First-principles data

Compound & Space group & Theory & Ag 4d orbital occupancy per atom & DOS-weighted average of E − E$_{VBM}$ over occupied Ag 4d states [eV] & F 2p orbital occupancy per atom & DOS-weighted average of E − E$_{VBM}$ over occupied F 2p states [eV] \\
\hline
SrAgF$_{4}$ & I4/mcm & r²SCAN & 9.3 & -2.38 & 5.7 & -2.86 \\